Calculated properties

HSE06+D3 run on trigonal ZrSn3S5Se3 (space group P3m1, trigonal), neutral S-site vacancy (V(S)) (site 4 of 5), simulation box of 36 atoms finished: theoretical widest DOS gap near the Fermi level EF = 1.336 eV, theoretical energy gap between occupied and unoccupied states = 1.336 eV
vdW-DF-C09 run on monoclinic Sr2ScNbO6 (space group C2/m, monoclinic) finished: theoretical widest DOS gap near the Fermi level EF = 2.924 eV, theoretical energy gap between occupied and unoccupied states = 2.924 eV